* orthorhombic Y2TiO5 (space group Pnma): r2SCAN meta-GGA hole effective mass along [001] 1.4 m_e, m*_h,b 1.4 m_e